Computed values

Ga on Al's site next to a vacancy of Al in alpha-Al2O3 (R-3c) (charge -1, spin 1, about C1 symmetry, nucleus: O with 3 Al at 1.87 to 1.99 Å, 7.0 Å from the atom with the most spin) was studied in DD-PBE0 on HSE06 geometries, where its isotropic hyperfine parameter a for ¹⁷O equals -29.8 MHz, its ¹⁷O anisotropic HFCC A_aniso (A∥ = A_iso + 2A_aniso) equals -64.7 MHz, its C_Q(¹⁷O) equals -13.9 MHz and its Voronoi atomic spin population ρ equals 0.840 electrons.

The complex formed by Al replacing Zr and F replacing O in baddeleyite (zirconia) (charge +1, spin 1/2, on the O site with 3 Zr at a mean 2.09 Å, about C1 symmetry, nucleus: O with 1 Al at 1.93 Å and 3 Zr at 2.24 to 2.77 Å, 2.38 Å from the atom with the most spin) was studied in PBEsol on HSE06 geometries (remark: a lower, rearranged state exists), where its isotropic hyperfine parameter a for ¹⁷O equals -22.7 MHz, its ¹⁷O anisotropic HFCC A_aniso (A∥ = A_iso + 2A_aniso) equals -34.5 MHz, its C_Q(¹⁷O) equals -3.37 MHz and its Voronoi atomic spin population ρ equals 0.228 electrons.

The complex formed by Ta replacing Hf and Y replacing Hf in polar orthorhombic hafnium oxide (Pca2₁) (charge +1, spin 1/2, about C1 symmetry, nucleus: O with 3 Hf at 2.05 to 2.28 Å, 2.38 Å from the atom with the most spin) was studied in hybrid DFT (HSE06) (remark: the electron may be partly the host's own), where its isotropic hyperfine parameter a for ¹⁷O equals -35.7 MHz, its ¹⁷O anisotropic HFCC A_aniso (A∥ = A_iso + 2A_aniso) equals -42.4 MHz, its C_Q(¹⁷O) equals -4.21 MHz, its asymmetry parameter of the electric-field-gradient (EFG) tensor equals 0.51, its Voronoi atomic spin population ρ equals 0.257 electrons and its s-orbital spin population in the atom's PAW sphere equals 0.006 electrons.

The complex formed by C replacing O and a K interstitial defect in quartz (silica) (P3₂21) (charge +1, spin 1, about C1 symmetry, nucleus: O with 2 Si at 1.61 to 1.62 Å, 2.77 Å from the atom with the most spin) was studied in DD-PBE0 on HSE06 geometries, where its isotropic hyperfine parameter a for ¹⁷O equals -2.60 MHz, its ¹⁷O anisotropic HFCC A_aniso (A∥ = A_iso + 2A_aniso) equals -2.33 MHz, its C_Q(¹⁷O) equals -5.32 MHz and its Voronoi atomic spin population ρ equals 0.029 electrons.

The complex formed by N replacing O and Zr replacing La in hexagonal lanthanum oxide (P-3m1) (charge +3, spin 1/2, on the O site with 4 La at a mean 2.39 Å, about C1 symmetry, nucleus: O with 1 N at 1.36 Å and 5 La at 2.61 to 2.94 Å, 1.36 Å from the atom with the most spin) was studied in PBEsol on HSE06 geometries, where its isotropic hyperfine parameter a for ¹⁷O equals -10.2 MHz, its ¹⁷O anisotropic HFCC A_aniso (A∥ = A_iso + 2A_aniso) equals -38.5 MHz, its C_Q(¹⁷O) equals -9.43 MHz and its Voronoi atomic spin population ρ equals 0.237 electrons.

Within r2SCAN on HSE06 geometries, the complex formed by N replacing O and Y replacing Ti in anatase (titanium dioxide) (charge +1, spin 1/2, about Cs symmetry, nucleus: O with 3 Ti at 1.91 to 1.99 Å, 2.7 Å from the atom with the most spin, mean of 2 alike) (remark: in a test radical the isotropic part was over 25% off the all-electron value) is found to have an isotropic hyperfine parameter a for ¹⁷O of -5.85 MHz and a ¹⁷O anisotropic HFCC A_aniso (A∥ = A_iso + 2A_aniso) of -3.10 MHz.

The complex formed by F replacing O and N replacing O in HZO (Pc) (polar orthorhombic phase, Hf and Zr in alternate (001) planes, charge -1, spin 1/2, on the O site with 1 Hf and 2 Zr at a mean 2.11 Å and the O site with 2 Hf and 2 Zr at a mean 2.19 Å, about C1 symmetry, nucleus: O with 2 Zr at 2.01 to 2.20 Å and 1 Hf at 2.08 Å, 2.2 Å from the atom with the most spin) was studied in hybrid DFT (HSE06), where its isotropic hyperfine parameter a for ¹⁷O equals -4.99 MHz, its ¹⁷O anisotropic HFCC A_aniso (A∥ = A_iso + 2A_aniso) equals -3.78 MHz, its C_Q(¹⁷O) equals 1.86 MHz, its asymmetry parameter of the electric-field-gradient (EFG) tensor equals 0.44, its Voronoi atomic spin population ρ equals 0.057 electrons and its s-orbital spin population in the atom's PAW sphere equals 0.001 electrons.

The complex formed by Al replacing Ga and Mg replacing Ga in monoclinic gallium oxide (charge 0, spin 1/2, on the Ga site with 6 O at a mean 2.00 Å and the Ga site with 6 O at a mean 2.00 Å, about C1 symmetry, nucleus: O with 3 Ga at 1.84 to 1.96 Å, 3.05 Å from the atom with the most spin) was studied in DD-PBE0 on HSE06 geometries, where its isotropic hyperfine parameter a for ¹⁷O equals -3.50 MHz, its ¹⁷O anisotropic HFCC A_aniso (A∥ = A_iso + 2A_aniso) equals -3.58 MHz, its C_Q(¹⁷O) equals 4.73 MHz and its Voronoi atomic spin population ρ equals 0.018 electrons.

Vanadium (V, which isn't a vacancy) on Hf's site in HfSiO4 (I41/amd) (charge 0, spin 1/2, about D2d symmetry, nucleus: O with 1 Si at 1.63 Å and 2 Hf at 2.12 to 2.26 Å, 4.33 Å from the atom with the most spin, mean of 8 alike) was studied in DD-PBE0 on HSE06 geometries, where its isotropic hyperfine parameter a for ¹⁷O equals -0.20 MHz, its ¹⁷O anisotropic HFCC A_aniso (A∥ = A_iso + 2A_aniso) equals -0.19 MHz and its Voronoi atomic spin population ρ equals 0.000 electrons.

Within hybrid DFT (HSE06), the complex formed by Li replacing Mg and N replacing O in magnesium oxide (charge +3, spin 1/2, about Cs symmetry, nucleus: O with 1 N at 1.36 Å and 4 Mg at 2.13 to 2.41 Å, 1.36 Å from the atom with the most spin, mean of 2 alike) is found to have an isotropic hyperfine parameter a for ¹⁷O of -18.6 MHz, a ¹⁷O anisotropic HFCC A_aniso (A∥ = A_iso + 2A_aniso) of -29.8 MHz, a C_Q(¹⁷O) of -12.6 MHz, an asymmetry parameter of the electric-field-gradient (EFG) tensor of 0.33, a Voronoi atomic spin population ρ of 0.157 electrons and a s-orbital spin population in the atom's PAW sphere of 0.003 electrons.

Within PBEsol on HSE06 geometries, Bi replacing Zn in zinc oxide (charge +2, spin 1/2, about C3v symmetry, nucleus: O with 3 Zn at 2.05 to 2.08 Å and 1 Bi at 2.10 Å, with the most spin, mean of 3 alike) (remark: another electronic state than HSE06's; not a gapped ground state in this method) is found to have an isotropic hyperfine parameter a for ¹⁷O of -21.7 MHz, a ¹⁷O anisotropic HFCC A_aniso (A∥ = A_iso + 2A_aniso) of -11.7 MHz, a C_Q(¹⁷O) of -2.61 MHz and a Voronoi atomic spin population ρ of 0.074 electrons.

O on P's site next to S on P's site in zinc-blende InP (F-43m) (charge +1, spin 1/2, about Cs symmetry, nucleus: O with 4 In at 2.30 to 2.31 Å, part of the defect, 2.31 Å from the atom with the most spin) was studied in r2SCAN on HSE06 geometries (remark: this charge is never the stable one; in a test radical the isotropic part was over 25% off the all-electron value), where its isotropic hyperfine parameter a for ¹⁷O equals -306 MHz and its ¹⁷O anisotropic HFCC A_aniso (A∥ = A_iso + 2A_aniso) equals -1.44 MHz.